Calculated properties

Vacancy-mediated migration of Fe in NiSi (Pnma) (Ni sublattice, paired with V_Ni, lattice parameters b < a < c) was studied in DFT (r2SCAN), where its Q$_B$(Fe, TS) from Bader charge analysis equals -0.48 e, its transition-state iron magnetic moment equals 0.0 μ_B, its saddle-point relaxation volume equals -1.5 Å^3, its closest Fe-Si contact in the saddle-point configuration equals 2.22 Å and its closest Fe-Ni contact in the saddle-point configuration equals 2.63 Å.
Fe interstitial at the (111) ISF in Si (Fd$\bar{3}$m) (net charge 0 e) was studied in DFT (r2SCAN), where its Bader charge of Fe at the lowest-energy site in the fault equals -0.07 e, its distance between iron and its closest atom at the energetically most favorable site in the fault equals 2.196 Å, its QTAIM charge of Fe at a site remote from the fault equals 0.23 e, its shortest bond length of Fe in the bulk-like region away from the fault equals 2.39 Å and its ΔV$_{rel}$ at a site remote from the fault plane equals 0.3 Å^3.
Fe adatom on free-standing 1H-WSe$_2$ monolayer with a W monovacancy (deposited from above, final relaxed position) was studied in r2SCAN+rVV10, where its Bader effective charge of Fe, positive for electron loss equals 0.80 e, its Hirshfeld magnetic moment of Fe equals 2.42 μ_B, its net spin magnetization equals 2 μ_B and its minimum Fe–Se distance equals 2.42 Å.
isolated Fe atom on defective free-standing ML InSe (one V_Se, upper face) (deposited from above, final relaxed position) was studied in r2SCAN+rVV10, where its Bader effective charge of Fe, positive for electron loss equals 0.40 e, its Hirshfeld magnetic moment of Fe equals 2.69 μ_B, its net spin magnetization equals 2 μ_B, its minimum Fe–Se distance equals 2.32 Å and its minimum Fe–In distance equals 2.63 Å.
Fe on Mo's site at the coherent twin boundary on (112) in Mo (Im-3m) was studied in DFT (r2SCAN), where its iron Bader net charge at the nearest site to the fault plane equals -0.02 e, its nearest-neighbor distance of Fe on the site nearest the fault plane equals 2.728 Å, its QTAIM charge of Fe at a site remote from the fault equals 0.01 e, its shortest bond length of Fe in the bulk-like region away from the fault equals 2.721 Å and its ΔV$_{rel}$ at a site remote from the fault plane equals -2.8 Å^3.
one Fe atom on free-standing monolayer 1H-NbS2 with one S vacancy in the upper face (where it lands from below) was studied in rev-vdW-DF2, where its Bader effective charge of Fe, positive for electron loss equals 0.56 e, its Hirshfeld magnetic moment of Fe equals 2.32 μ_B, its net spin magnetization equals 2.64 μ_B, its minimum Fe–S distance equals 2.15 Å and its minimum Fe–Nb distance equals 2.73 Å.
Fe adatom on free-standing 1L 1H-MoS$_2$ with a V_Mo + 3V_S defect complex of adjacent sites, cut from the upper face (deposited from above, final relaxed position) was studied in r2SCAN+rVV10, where its Bader effective charge of Fe, positive for electron loss equals 0.70 e, its Hirshfeld magnetic moment of Fe equals 2.71 μ_B, its net spin magnetization equals 2 μ_B, its minimum Fe–S distance equals 2.21 Å and its minimum Fe–Mo distance equals 3.01 Å.
Fe on Ga's site at the inversion domain boundary of the type IDB* on (10-10) in GaN (P63mc) (charge 0) was studied in DFT (r2SCAN), where its iron Bader net charge at the nearest site to the fault plane equals 1.53 e, its nearest-neighbor distance of Fe on the site nearest the fault plane equals 1.952 Å, its QTAIM charge of Fe at a site remote from the fault equals 1.54 e, its shortest bond length of Fe in the bulk-like region away from the fault equals 1.966 Å and its ΔV$_{rel}$ at a site remote from the fault plane equals 0.9 Å^3.
Within r2SCAN+rVV10, one Fe atom on free-standing monolayer h-BN with a single B vacancy whose 3 rim atoms are replaced by O (relaxed adsorption geometry) is found to have a Bader effective charge of Fe, positive for electron loss of 0.11 e, a Hirshfeld magnetic moment of Fe of 3.90 μ_B, a net spin magnetization of 4 μ_B and a minimum Fe–O distance of 2.34 Å.
Within DFT (r2SCAN), vacancy-mediated migration of Fe in AlRu (Pm$\bar{3}$m) (occupying the Ru lattice site, associated with a missing Ru atom) is found to have a Bader charge on Fe in the most stable configuration of -0.15 e, a magnetic moment of the iron atom in the minimum-energy configuration of 2.78 μ_B, a relaxation volume in the lowest-energy state of -0.6 Å^3, a shortest Fe-Al distance in the lowest-energy state of 2.63 Å and a shortest Fe-Ru distance in the lowest-energy state of 2.75 Å.
Within r2SCAN+rVV10, Fe adatom on freestanding 1T-PtSe$_2$ (monolayer) with an isolated Pt vacancy (deposited from above, final relaxed position) (remark: the atom pulls one of the sheet's from its place) is found to have a Bader effective charge of Fe, positive for electron loss of 0.91 e, a Hirshfeld magnetic moment of Fe of 2.23 μ_B, a net spin magnetization of 2 μ_B and a minimum Fe–Se distance of 2.45 Å.
Fe adatom on free-standing graphene with a tetravacancy (one C and its three nearest neighbours removed) (relaxed adsorption geometry) was studied in r2SCAN+rVV10, where its Bader effective charge of Fe, positive for electron loss equals 0.97 e and its minimum Fe–C distance equals 1.84 Å.
Within DFT (r2SCAN), Fe substituting for Al at the (111) antiphase boundary in Al$_3$Sc (Pm$\bar{3}$m) (R = 1/2[1$\bar{1}$0]) is found to have an iron Bader net charge at the nearest site to the fault plane of -0.78 e, a nearest-neighbor distance of Fe on the site nearest the fault plane of 2.768 Å, a QTAIM charge of Fe at a site remote from the fault of -0.70 e, a shortest bond length of Fe in the bulk-like region away from the fault of 2.8 Å and a ΔV$_{rel}$ at a site remote from the fault plane of -2.9 Å^3.
isolated Fe atom on defective free-standing ML 1H-MoSe$_2$ (one V_Se, upper Se sublayer) (deposited from above, final relaxed position) was studied in r2SCAN+rVV10, where its Bader effective charge of Fe, positive for electron loss equals 0.39 e, its Hirshfeld magnetic moment of Fe equals 3.33 μ_B, its net spin magnetization equals 4 μ_B and its minimum Fe–Mo distance equals 2.55 Å.
The Fe$_{\mathrm{Al}}$ defect in Al$_3$Ti (I4/mmm) (lowest-energy inequivalent site) was studied in DFT (r2SCAN), where its QTAIM atomic charge q(Fe) equals -0.55 e, its local magnetic moment on Fe equals 2.95 μ_B, its relaxation volume ΔV$_{rel}$ equals -1.8 Å^3, its minimum Fe-Ti distance equals 2.73 Å and its minimum Fe-Al distance equals 2.83 Å.
Fe substituting for In at an IDB*-type inversion domain boundary on (10$\bar{1}$0) in InN (P6$_3$mc) (net charge 0 e) was studied in DFT (r2SCAN), where its iron Bader net charge at the nearest site to the fault plane equals 1.53 e, its nearest-neighbor distance of Fe on the site nearest the fault plane equals 1.994 Å, its QTAIM charge of Fe at a site remote from the fault equals 1.54 e, its shortest bond length of Fe in the bulk-like region away from the fault equals 1.995 Å and its ΔV$_{rel}$ at a site remote from the fault plane equals -8.6 Å^3.